DFT results

DFT-r2SCAN run on silver copper tin telluride (Ag₂CuSnTe₄) (I-42m), (100) facet, 9.2 Å thick layer finished: surface energy σ = 0.47 J m-2
BEEF-vdW run on intermetallic TiPtIn (P-62m) finished: cell volume per atom = 18.2 Å³ per atom
DFT-PBEsol run on intermetallic InBi (010) (Pmmn), 14.1 Å thick layer finished: work function Φ = 3.99 eV
DFT (LDA) run on WSnS₂Te₂ (Cm), free-standing 2D crystal, thickness of 3 layers finished: density of states N(E) averaged over approximately E_F ± 0.2 eV = 0.387 states/eV per atom
HISS+SOC run on intermetallic Sc₃Pd₂Zn₃ (P-62m) finished: density of states N(E) averaged over approximately E_F ± 0.2 eV = 0.433 states/eV per atom
DFT-PBEsol run on VMoMnFeAl (R3m), (11-20) surface, 4.1 Å film finished: surface energy σ = 2.76 J m-2
DFT-r2SCAN run on aluminum gallium nitride (AlGaN₂) (P3m1), substitutional Zn impurity at the Ga site, 1 out of 9 (remark: doubtful: the moment doesn't fit the electron count, so bands are partly filled on this k-mesh) finished: M_tot per cell = 0.851 μ_B, maximum atom-resolved spin moment = 0.123 μ_B
optPBE-vdW run on Fe2CoGaC (P2/m), Hg substituting for Ga, 1 in 6 finished: density of states N(E) averaged over approximately E_F ± 0.4 eV = 1.019 states/eV per atom, spin polarisation in the vicinity of the Fermi level = -32.52 %, M_tot per cell = 14.29 μ_B, maximum atom-resolved spin moment = 1.373 μ_B